Simulation summary

DD-RSH-CAM gives the ruthenium interstitial (Ru<sub>i</sub>) in Ga<sub>7</sub>AlAs<sub>8</sub> (space group F-43m) (an ordered alloy) (remark: a lower state may be missing; this method missed its lab check on levels) an E<sub>ZPL</sub> (electron capture, initial charge +1) of 1.13 eV, an E<sub>rel</sub> (e⁻ capture at q = +1) of 0.16 eV, an average phonon energy ⟨ħω⟩ for electron trapping at a defect of charge +1 of 24 meV, a lower bound to the Huang-Rhys S factor for electron capture at a centre in charge state +1 of 6.8, a classical electron capture barrier for charge state +1 of 1.45 eV and a PL peak position for radiative electron capture by the +1 charge state of 0.97 eV.
r2SCAN with HSE06 band edges predicts that a calcium dopant on a boron site (Ca<sub>B</sub>) in zinc-blende boron phosphide (remark: this method missed its lab check on levels) has a ZPL for capture of a valence-band hole (initial charge state -1) of 1.54 eV, a lattice relaxation energy for hole capture by the -1 charge state of 0.15 eV, an average phonon energy for hole capture in charge state -1 of 53 meV, a lower-bound estimate of the Huang–Rhys parameter S for hole trapping in charge state -1 of 2.7, a classical hole capture barrier (q = -1) of 3.36 eV and an emission FWHM at 300 K for hole capture in charge state -1 of 0.24 eV.
DD-RSH-CAM gives the manganese interstitial (Mn<sub>i</sub>) in c-boron nitride (remark: a lower state may be missing; this method missed its lab check on levels) an E<sub>ZPL</sub> (electron capture, initial charge +2) of 4.99 eV, an E<sub>rel</sub> (e⁻ capture at q = +2) of 0.66 eV, an average phonon energy ⟨ħω⟩ for electron trapping at a defect of charge +2 of 133 meV, a lower bound to the Huang-Rhys S factor for electron capture at a centre in charge state +2 of 5.0, a classical electron capture barrier for charge state +2 of 7.05 eV and a PL peak position for radiative electron capture by the +2 charge state of 4.32 eV.
r2SCAN with HSE06 band edges gives a selenium dopant on an oxygen site (Se<sub>O</sub>) in alpha-quartz germania an E<sub>ZPL</sub> (electron capture, initial charge +1) of 3.32 eV, an E<sub>rel</sub> (e⁻ capture at q = +1) of 0.86 eV, an average phonon energy ⟨ħω⟩ for electron trapping at a defect of charge +1 of 58 meV, a lower bound to the Huang-Rhys S factor for electron capture at a centre in charge state +1 of 14.8, a classical electron capture barrier for charge state +1 of 1.76 eV and a 300 K emission peak width (FWHM) for capture of a CBM electron by the +1 charge state of 0.59 eV.
DD-RSH-CAM gives a vanadium dopant on an indium site in InAlP<sub>2</sub> (space group P-4m2) (remark: this method missed its lab check on levels) a ZPL for capture of a valence-band hole (initial charge state -1) of 1.57 eV, a lattice relaxation energy for hole capture by the -1 charge state of 0.26 eV, an average phonon energy for hole capture in charge state -1 of 36 meV, a lower-bound estimate of the Huang–Rhys parameter S for hole trapping in charge state -1 of 7.1, a classical hole capture barrier (q = -1) of 1.66 eV and an emission maximum assuming radiative hole capture by a center of charge -1 of 1.31 eV.
r2SCAN with HSE06 band edges predicts that the platinum interstitial (Pt<sub>i</sub>) in tetragonal BTO (space group P4mm) (remark: the perfect host is probably unstable at 0 K; a lower state may be missing; a charge may not be stable) has an E<sub>ZPL</sub> (electron capture, initial charge +3) of 2.67 eV, an E<sub>rel</sub> (e⁻ capture at q = +3) of 0.89 eV, an average phonon energy ⟨ħω⟩ for electron trapping at a defect of charge +3 of 73 meV, a lower bound to the Huang-Rhys S factor for electron capture at a centre in charge state +3 of 12.2, a classical electron capture barrier for charge state +3 of 0.88 eV and a 300 K emission peak width (FWHM) for capture of a CBM electron by the +3 charge state of 0.64 eV.
hybrid DFT (HSE06) predicts that Ta on Zn's site in MgZnSe2 (space group P-4m2) (an ordered alloy) has an E<sub>ZPL</sub> (electron capture, initial charge +2) of 1.73 eV, an E<sub>rel</sub> (e⁻ capture at q = +2) of 0.36 eV, an average phonon energy ⟨ħω⟩ for electron trapping at a defect of charge +2 of 30 meV, a lower bound to the Huang-Rhys S factor for electron capture at a centre in charge state +2 of 12.2, a classical electron capture barrier for charge state +2 of 1.29 eV and a PL peak position for radiative electron capture by the +2 charge state of 1.37 eV.
r2SCAN with HSE06 band edges predicts that a rhenium dopant on a zirconium site (Re<sub>Zr</sub>) in HZO (space group P2<sub>1</sub>) (an ordered alloy) has a ZPL for capture of a valence-band hole (initial charge state 0) of 3.07 eV, a lattice relaxation energy for hole capture by the 0 charge state of 1.22 eV, an average phonon energy for hole capture in charge state 0 of 59 meV, a lower-bound estimate of the Huang–Rhys parameter S for hole trapping in charge state 0 of 20.7, a classical hole capture barrier (q = 0) of 0.71 eV and an emission FWHM at 300 K for hole capture in charge state 0 of 0.70 eV.
r2SCAN with HSE06 band edges predicts that a manganese dopant on an indium site (Mn<sub>In</sub>) in InAl<sub>7</sub>N<sub>8</sub> (space group Cm) (an ordered alloy) (remark: this method missed its lab check on levels) has a ZPL for capture of a valence-band hole (initial charge state -1) of 2.60 eV, a lattice relaxation energy for hole capture by the -1 charge state of 0.69 eV, an average phonon energy for hole capture in charge state -1 of 75 meV, a lower-bound estimate of the Huang–Rhys parameter S for hole trapping in charge state -1 of 9.3, a classical hole capture barrier (q = -1) of 1.32 eV and an emission FWHM at 300 K for hole capture in charge state -1 of 0.57 eV.
r2SCAN with HSE06 band edges gives the tantalum interstitial (Ta<sub>i</sub>) in hafnon (hafnium orthosilicate) (remark: a lower state may be missing; an unsure finite-size correction) a ZPL for capture of a valence-band hole (initial charge state +2) of 3.79 eV, a lattice relaxation energy for hole capture by the +2 charge state of 1.18 eV, an average phonon energy for hole capture in charge state +2 of 66 meV, a classical hole capture barrier (q = +2) of 1.44 eV and an emission FWHM at 300 K for hole capture in charge state +2 of 0.71 eV.
DD-RSH-CAM predicts that a titanium dopant on a carbon site (Ti<sub>C</sub>) in silicon carbodiimide nitride (space group Aea2) (remark: this method missed its lab check on levels) has an E<sub>ZPL</sub> (electron capture, initial charge +1) of 4.94 eV, an E<sub>rel</sub> (e⁻ capture at q = +1) of 1.26 eV, an average phonon energy ⟨ħω⟩ for electron trapping at a defect of charge +1 of 74 meV, a classical electron capture barrier for charge state +1 of 2.69 eV, a PL peak position for radiative electron capture by the +1 charge state of 3.68 eV and a 300 K emission peak width (FWHM) for capture of a CBM electron by the +1 charge state of 0.76 eV.
DD-RSH-CAM gives a lead dopant on an aluminum site (Pb<sub>Al</sub>) in GaAlSb<sub>2</sub> (space group P-4m2) (an ordered alloy) (remark: this method missed its lab check on levels) a ZPL for capture of a valence-band hole (initial charge state 0) of 1.00 eV, a lattice relaxation energy for hole capture by the 0 charge state of 0.12 eV, an average phonon energy for hole capture in charge state 0 of 21 meV, a lower-bound estimate of the Huang–Rhys parameter S for hole trapping in charge state 0 of 5.8, a classical hole capture barrier (q = 0) of 1.54 eV and an emission maximum assuming radiative hole capture by a center of charge 0 of 0.87 eV.